Within rVV10, a neutral native Rh interstitial in tetragonal Sc2Rh5P2 (space group P4/mmm) (36-atom cell) is found to have a density of states within about 0.4 eV of the Fermi energy of 0.464 states/eV per atom.
Within DFT-r2SCAN, Nb replacing Fe in CuAl2-type FeSn2 (12.5% Nb) (remark: not the ground state) is found to have a density of states within about 0.4 eV of the Fermi energy of 0.535 states/eV per atom, a spin polarisation near the Fermi level of -22.02 %, a net magnetic moment of the simulation cell (spin only) of 14.9 μB and a maximum local spin moment of 2.612 μB.
RbK4CuSb2 (space group R-3m) was studied in DFT-PBEsol, where its conduction-band effective mass equals 0.19 m_0.
The neutral Hf vacancy in orthorhombic HfRhSi (space group Pnma) (24-atom cell) was studied in DFT-r2SCAN, where its mean outward NN displacement Δr around the defect equals -0.030 angstrom and its greatest distance moved by any host atom equals 0.180 angstrom.
Within HSE06+D3, Zr4SO3H4Br4 (space group R3m) is found to have a theoretical electronic band gap of 3.9 eV.
The (100) surface of RhAs (space group Pnma) (8.4 Å film) was studied in WC, where its density of states within about 0.2 eV of the Fermi energy equals 0.672 states/eV per atom.
Within DFT-r2SCAN, the neutral Pd vacancy in orthorhombic Zr2PdSi2 (space group Immm) (35-atom cell) is found to have a mean outward NN displacement Δr around the defect of -0.108 angstrom and a greatest distance moved by any host atom of 0.118 angstrom.
Within DFT-r2SCAN, Co replacing Fe in tetragonal KFeAs (space group P4/nmm) (1 in 8) (remark: doubtful) is found to have a density of states within about 0.4 eV of the Fermi energy of 0.667 states/eV per atom, a spin polarisation near the Fermi level of -2.36 %, a net magnetic moment of the simulation cell (spin only) of 11.12 μB and a maximum local spin moment of 2.191 μB.
Within rev-vdW-DF2, monoclinic Sn3Se4S2 (space group Cm) is found to have a formation enthalpy of -0.4 eV/atom.
Neutral interstitial H in orthorhombic ordered InAs0.25Sb0.75 (space group Pmm2) (32-atom cell, from the pure elements) was studied in DFT-PBEsol, where its formation energy E_f equals 1.2 eV.
Neutral antisite Sc on the Al sublattice in rhombohedral Sc2Pt3Al (space group R-3m) (24-atom cell) was studied in DFT-HSE06, where its density of states within about 0.4 eV of the Fermi energy equals 0.399 states/eV per atom.
Within vdW-DF2, monoclinic Ta6Ru5Rh(110) surface (space group C2/m) (8.1 Å film) is found to have an electron work function of 4.0 eV.